Calculated properties

Within DFT-r2SCAN, the F_O defect in a-In-Ga-Zn-O with a cation ratio of In:Ga:Zn = 3:1:2 (remark: a learned potential made the glass; not checked against measurements; a lower hop is often missed; one hop doesn't show how mobile it is; the sites that gave a value needn't be typical) is found to have a σ<sub>site</sub> of the lowest single-jump barrier for F migration, charge +1 of 0.53 eV.

Within DD-PBE0, a-InGaZnO<sub>4</sub> (cooled at 270 K/ps) with interstitial O (remark: a learned potential made the glass; not checked against measurements; it may sooner change its charge at some sites; a lower hop is often missed) is found to have a standard deviation over sites of the lowest single-hop barrier (charge -2, the spare oxide ion moves on) of 0.31 eV.

a single H trapped at an O vacancy in amorphous In–Y–O with an In:Y cation ratio of 5:1 was studied in HISS (remark: a learned potential made the glass; not checked against measurements; in r2SCAN it would probably ionise first at some sites), where its σ of the lowest single-hop energy barrier over sites, metal-bound H → hydroxyl, charge +1 equals 0.36 eV and its standard deviation over sites of the lowest single-hop migration barrier for H moving between metal atoms, charge state +1 equals 0.77 eV.